{"formula": "Ba₂SbAs₂", "sg": "P4/mbm, No. 127", "xc": "r²SCAN+rVV10", "formation energy [eV atom⁻¹]": -1.0}
{"formula": "Cs₂UI₄Br₂", "sg": "P-1, No. 2", "xc": "r²SCAN+U", "formation energy [eV atom⁻¹]": -1.6}
{"formula": "Pt₅Al₂Ge (platinum aluminum germanide)", "sg": "Pbam, No. 55", "xc": "DFT (r2SCAN)", "formation energy [eV atom⁻¹]": -0.7}
{"formula": "La3SbN", "sg": "P63/mmc", "xc": "r²SCAN+rVV10", "formation energy [eV atom⁻¹]": -1.3}
{"formula": "Na₃TbEr₂S₆ (sodium terbium erbium sulfide)", "sg": "C2/m, No. 12", "xc": "DFT (r2SCAN)", "formation energy [eV atom⁻¹]": -2.1}
{"formula": "Ba2RuAuN", "sg": "P4/mmm", "xc": "r²SCAN+rVV10", "formation energy [eV atom⁻¹]": -0.6}
{"formula": "Sr₃GdCoO₆ (strontium gadolinium cobalt oxide)", "sg": "R-3c, No. 167", "xc": "r²SCAN+U", "formation energy [eV atom⁻¹]": -2.9}
{"formula": "C₁₆H₁₄O₅", "sg": "P2₁, No. 4", "xc": "r²SCAN+rVV10", "formation energy [eV atom⁻¹]": -0.3}
{"formula": "SrInP (strontium indium phosphide)", "sg": "Pnma, No. 62", "xc": "r²SCAN+rVV10", "formation energy [eV atom⁻¹]": -0.9}
{"formula": "intermetallic FeCo₂", "sg": "Cmmm, No. 65", "xc": "DFT (r2SCAN)", "formation energy [eV atom⁻¹]": -0.1}
{"formula": "intermetallic Ba₃MgSn", "sg": "P2₁/c, No. 14", "xc": "DFT (r2SCAN)", "formation energy [eV atom⁻¹]": -0.4}
{"formula": "Ba₃B₁₀O₁₇Br₂", "sg": "C2/c, No. 15", "xc": "DFT (r2SCAN)", "formation energy [eV atom⁻¹]": -2.8}
{"formula": "Hf₂PdSi₂ (hafnium palladium silicide)", "sg": "P4/mbm, No. 127", "xc": "DFT (r2SCAN)", "formation energy [eV atom⁻¹]": -0.9}
{"formula": "CaRh6Sb4", "sg": "P-6m2", "xc": "DFT (r2SCAN)", "formation energy [eV atom⁻¹]": -0.6}
{"formula": "Ca₂NiWO₆ (calcium nickel tungsten oxide)", "sg": "C2/m, No. 12", "xc": "r²SCAN+U", "formation energy [eV atom⁻¹]": -2.6}
{"formula": "Pa2SeBr8", "sg": "C2/m", "xc": "r²SCAN+rVV10", "formation energy [eV atom⁻¹]": -1.5}
{"formula": "intermetallic LaHfPd₆", "sg": "P4/mmm, No. 123", "xc": "DFT (r2SCAN)", "formation energy [eV atom⁻¹]": -0.8}
{"formula": "Pu(IO₃)₄", "sg": "P4₂/n, No. 86", "xc": "r²SCAN+rVV10", "formation energy [eV atom⁻¹]": -0.9}
{"formula": "intermetallic CoGa₂", "sg": "Cmcm, No. 63", "xc": "DFT (r2SCAN)", "formation energy [eV atom⁻¹]": -0.1}
{"formula": "RbPuO(PO4)", "sg": "C2/c", "xc": "DFT (r2SCAN)", "formation energy [eV atom⁻¹]": -2.8}
{"formula": "PbHgTeO₆", "sg": "P-31c, No. 163", "xc": "DFT (r2SCAN)", "formation energy [eV atom⁻¹]": -0.9}
{"formula": "Nb2Si", "sg": "I4/mcm", "xc": "DFT (r2SCAN)", "formation energy [eV atom⁻¹]": -0.6}
{"formula": "RhPd2Zn5", "sg": "I4/mmm", "xc": "DFT (r2SCAN)", "formation energy [eV atom⁻¹]": -0.5}
{"formula": "CaMg2Cu2Si2", "sg": "R-3m", "xc": "DFT (r2SCAN)", "formation energy [eV atom⁻¹]": -0.3}
{"formula": "intermetallic Pd₉AuGa₂", "sg": "P4/mmm, No. 123", "xc": "DFT (r2SCAN)", "formation energy [eV atom⁻¹]": -0.3}
{"formula": "Ba2Rh2In", "sg": "Immm", "xc": "DFT (r2SCAN)", "formation energy [eV atom⁻¹]": -0.4}
{"formula": "CaCuScS3", "sg": "Pnma", "xc": "DFT (r2SCAN)", "formation energy [eV atom⁻¹]": -1.8}
{"formula": "CuAuBe4", "sg": "F-43m", "xc": "DFT (r2SCAN)", "formation energy [eV atom⁻¹]": -0.2}
{"formula": "NiPt₂Ge₄ (nickel platinum germanide)", "sg": "R-3m, No. 166", "xc": "DFT (r2SCAN)", "formation energy [eV atom⁻¹]": -0.3}
{"formula": "half-Heusler HfPtGe", "xc": "DFT (r2SCAN)", "formation energy [eV atom⁻¹]": -1.1}
{"formula": "SrPdAs (strontium palladium arsenide)", "sg": "P-6m2, No. 187", "xc": "DFT (r2SCAN)", "formation energy [eV atom⁻¹]": -1.1}
{"formula": "Ni3Zn2Sb", "sg": "P-3m1", "xc": "DFT (r2SCAN)", "formation energy [eV atom⁻¹]": -0.2}